Simulation summary

crystal & space group & case & method & result & measured \\
\hline
InN & #187 & - & HSE06 hybrid DFT & mean density of states in a window of roughly ±0.2 eV centred on E$_{F}$ 0.061 states/eV per atom & - \\
Ta2Ti2C3 & R3m & - & r2SCAN meta-GGA & mean density of states in a window of roughly ±0.2 eV centred on E$_{F}$ 0.414 states/eV per atom & - \\
In$_{5}$Sn & #5 & - & HSE06 hybrid DFT & mean density of states in a window of roughly ±0.2 eV centred on E$_{F}$ 0.404 states/eV per atom & - \\
Zr$_{3}$InB$_{4}$ & #47 & - & HSE06 hybrid DFT & mean density of states in a window of roughly ±0.2 eV centred on E$_{F}$ 0.258 states/eV per atom; isotropic shear modulus μ (Hill approximation) 108.9 GPa; VRH Young's modulus 265.3 GPa; ν (Hill average) 0.218; aggregate compressional wave velocity V$_{P}$ 6.626 km s⁻¹; speed of sound (shear waves, polycrystal) 3.978 km s⁻¹ & - \\
Hf3TiIn & Imm2 & +2% uniaxial strain along [100] & N12 & mean density of states in a window of roughly ±0.2 eV centred on E$_{F}$ 1.374 states/eV per atom; strain-induced change in total energy 2.585 meV/atom; axial stress under uniaxial loading (tensile positive) 1.653 GPa & - \\
tetragonal TiIr & - & - & AM05 & mean density of states in a window of roughly ±0.2 eV centred on E$_{F}$ 0.981 states/eV per atom; average band velocity magnitude at E$_{F}$ 4.254 10⁵ m/s & - \\
HfTiCN & #187 & - & r2SCAN meta-GGA & mean density of states in a window of roughly ±0.2 eV centred on E$_{F}$ 0.303 states/eV per atom & - \\
W$_{3}$Si$_{4}$ & #139 & - & r2SCAN+rVV10+SOC & mean density of states in a window of roughly ±0.2 eV centred on E$_{F}$ 0.167 states/eV per atom & - \\
V2GaC & P63/mmc & +2.4% uniaxial strain along [11-20] & DFT-LDA & mean density of states in a window of roughly ±0.2 eV centred on E$_{F}$ 0.550 states/eV per atom; strain-induced change in total energy 6.154 meV/atom; axial stress under uniaxial loading (tensile positive) 7.186 GPa & - \\
Mg3Hf4Zr2 & P-1 & at 2 GPa & HSE06 hybrid DFT & mean density of states in a window of roughly ±0.2 eV centred on E$_{F}$ 0.387 states/eV per atom & - \\
ScAlGa & #63 & fixed ScAlSi cell & WC & mean density of states in a window of roughly ±0.2 eV centred on E$_{F}$ 0.494 states/eV per atom & - \\
TaRhNiLi & #119 & - & HSE06 hybrid DFT & mean density of states in a window of roughly ±0.2 eV centred on E$_{F}$ 0.325 states/eV per atom; average band velocity magnitude at E$_{F}$ 5.916 10⁵ m/s & - \\
Ta3RuN4 & P-3m1 & - & DFT-LDA & mean density of states in a window of roughly ±0.2 eV centred on E$_{F}$ 0.501 states/eV per atom & - \\
CoPd3 & P4/mmm & -1% biaxial strain in the (001) plane & DFT-LDA & mean density of states in a window of roughly ±0.2 eV centred on E$_{F}$ 1.026 states/eV per atom; degree of spin polarisation around E$_{F}$ -42.46 %; largest local spin magnetic moment μ$_{spin}$ 1.897 μ_B; strain-induced change in total energy 1.959 meV/atom; average in-plane stress (σ$_{xx}$ + σ$_{yy}$)/2 (tensile > 0) -2.643 GPa & unstrained CoPd3 (phase not stated): ordered moment 1.92 μB (for Co, neutron diffraction) \\
ZrTiAg & #129 & - & r2SCAN-L & mean density of states in a window of roughly ±0.2 eV centred on E$_{F}$ 0.693 states/eV per atom & - \\
RuIr & Pmma & - & HSEsol & mean density of states in a window of roughly ±0.2 eV centred on E$_{F}$ 0.634 states/eV per atom; average band velocity magnitude at E$_{F}$ 6.642 10⁵ m/s & - \\
MoTaAlC & P63mc & - & BEEF-vdW & mean density of states in a window of roughly ±0.2 eV centred on E$_{F}$ 0.436 states/eV per atom & - \\
Fe$_{2}$CoPt$_{3}$ & #10 & - & WC & mean density of states in a window of roughly ±0.2 eV centred on E$_{F}$ 0.881 states/eV per atom; degree of spin polarisation around E$_{F}$ -56.43 %; largest local spin magnetic moment μ$_{spin}$ 3.004 μ_B & - \\
Cr4N & Cmmm & at 2.5 GPa & DFT (PBEsol) & mean density of states in a window of roughly ±0.2 eV centred on E$_{F}$ 1.044 states/eV per atom & - \\
Nb$_{5}$V & #12 & - & r2SCAN+SOC & mean density of states in a window of roughly ±0.2 eV centred on E$_{F}$ 1.499 states/eV per atom & - \\
TiNbZn & #44 & - & r2SCAN+SOC & mean density of states in a window of roughly ±0.2 eV centred on E$_{F}$ 0.609 states/eV per atom; average band velocity magnitude at E$_{F}$ 3.666 10⁵ m/s & - \\
AlNb$_{4}$ & #12 & - & SG4 & mean density of states in a window of roughly ±0.2 eV centred on E$_{F}$ 1.024 states/eV per atom & - \\
La$_{2}$InCuSi$_{2}$ & #187 & fixed La$_{2}$AgCuSi$_{2}$ cell & DFT (PBEsol) & mean density of states in a window of roughly ±0.2 eV centred on E$_{F}$ 0.723 states/eV per atom; ħω_p (directional average) 2.680 eV; intraband plasma frequency ω$_{p}$ (E ∥ ab) 2.758 eV; bulk resistivity × MFP, directional mean 19.90 10⁻¹⁶ Ω m²; product of resistivity and electron mean free path in the ab plane 21.58 10⁻¹⁶ Ω m² & - \\
Mg$_{2}$ZrN$_{2}$ & #164 & -3% uniaxial deformation along [0001], cell otherwise fixed & DFT-LDA & mean density of states in a window of roughly ±0.2 eV centred on E$_{F}$ 0.243 states/eV per atom & - \\
ScAu$_{4}$In & #65 & fixed YAu$_{4}$In cell & r2SCAN meta-GGA & mean density of states in a window of roughly ±0.2 eV centred on E$_{F}$ 0.348 states/eV per atom; ħω_p (directional average) 4.880 eV; bulk resistivity × MFP, directional mean 15.58 10⁻¹⁶ Ω m² & - \\
CaAg$_{2}$In & #225 & at a pressure of 4.5 GPa & r2SCAN meta-GGA & mean density of states in a window of roughly ±0.2 eV centred on E$_{F}$ 0.402 states/eV per atom; average band velocity magnitude at E$_{F}$ 8.327 10⁵ m/s & - \\
TaV2C2 & R-3m & on the lattice of HfV2C2 & optB88-vdW & mean density of states in a window of roughly ±0.2 eV centred on E$_{F}$ 0.587 states/eV per atom & - \\
IrRu$_{3}$ & #194 & - & r2SCAN meta-GGA & mean density of states in a window of roughly ±0.2 eV centred on E$_{F}$ 0.841 states/eV per atom & - \\
Mo$_{2}$PdSi$_{3}$ & #38 & fixed Mo$_{2}$GeSi$_{3}$ cell & MS1 & mean density of states in a window of roughly ±0.2 eV centred on E$_{F}$ 0.753 states/eV per atom & - \\
Sr2GaGe & Amm2 & - & r2SCAN meta-GGA & mean density of states in a window of roughly ±0.2 eV centred on E$_{F}$ 0.352 states/eV per atom; average band velocity magnitude at E$_{F}$ 3.729 10⁵ m/s; ħω_p (directional average) 2.184 eV; bulk resistivity × MFP, directional mean 42.75 10⁻¹⁶ Ω m² & - \\
PtB & P4/nmm & - & DFT (PBEsol) & mean density of states in a window of roughly ±0.2 eV centred on E$_{F}$ 0.400 states/eV per atom; ħω_p (directional average) 6.569 eV; intraband plasma frequency ω$_{p}$ (E ∥ ab) 7.285 eV; ħω_p,c 4.827 eV; bulk resistivity × MFP, directional mean 8.541 10⁻¹⁶ Ω m²; product of resistivity and electron mean free path in the ab plane 7.245 10⁻¹⁶ Ω m² & - \\
CuSnSbTe & #160 & - & r2SCAN meta-GGA & mean density of states in a window of roughly ±0.2 eV centred on E$_{F}$ 0.119 states/eV per atom & - \\